Computed values

| Compound | Space group | System | Theory | Remark | ΔEf [eV] |
|---|---|---|---|---|---|
| CaCu2Zn3 | P6/mmm | V_Ca (q = 0), 36-atom simulation cell, with respect to the elemental phases | HSE06 | doubtful: it includes the strain energy of another functional's geometry | 2.58 |